First-principles data

## diffusion of the pair of substitutional P and a vacancy on Al sites along the Σ3 (112)[1-10] symmetric tilt grain boundary in CsCl-type RhAl
r²SCAN results
remark: not checked against measurements
segregation energy from the same defect in bulk RhAl (negative if bound): -0.48 eV